EAM (force field) run on MoSi2-type Au2Al [I4/mmm], +0.5% biaxial strain in the (001) plane finished: E_strain = 0.192 meV atom⁻¹, average of the two in-plane principal stresses (tension taken as positive) = 0.361 GPa
GGA-PBEsol run on C3 Ge2 [Imma] finished: DOS near E_F (about ±0.2 eV) = 0.145 states/eV per atom
GGA-PBEsol run on InSb-I, -2% strain applied along the [110] axis finished: E_strain = 2.357 meV atom⁻¹, uniaxial stress σ (positive in tension) = -1.137 GPa
r²SCAN run on Ir1 Nb1 Si1 [F-43m] finished: frequency of the lowest Γ-point optical mode (negative values denote imaginary frequencies) = 233.0 cm-1